Calculated properties

hexagonal Mo₂NbN₃ in No. 174, under uniaxial strain of +1.5% in the [0001] direction; LDA+SOC; electronic density of states near the Fermi level (within about 0.2 eV): 0.798 states/eV per atom
ZnSnO2 in P4mm, at 3 GPa; vdW-DF-cx (remark: doubtful); direction-averaged hole mass m_h (harmonic mean): 0.560 m0
hexagonal LaB₂ in No. 191, +3% (11-20) biaxial strain, out-of-plane dimension fixed; PET-MAD-S 1.6 (machine-learned potential); lowest q = 0 optical phonon frequency ν_opt (minus sign if imaginary): 213.7 cm-1
orthorhombic Sr₂TiSnO₆ in No. 25; DFT-r2SCAN; calculated lowest direct bandgap: 3.098 eV